r²SCAN predicts that LaAsP4 (P2_1/m) has an energy of formation of -0.67 eV/atom. Boltzmann equation in r2SCAN+U predicts that inverse trirutile Cr2WO6 has a share of the lattice thermal conductivity that is tunnelling between modes at 300 K by the Boltzmann equation in r2SCAN+U of 1.36 % and a mean width of the phonons, as a share of their frequency, at 300 K by the Boltzmann equation in r2SCAN+U of 0.84 %. r²SCAN gives rhombohedral LaAlO3 (R-3c) a lattice thermal conductivity in r2SCAN at 300 K in the best direction of 11.26 W/(m K). r²SCAN gives Ca2HfO4 (calcium hafnium oxide) (Pbca) a density of 5.57 g/cm³, an energy above competing phases of 37 meV/atom and a cohesive energy of 6.62 eV/atom.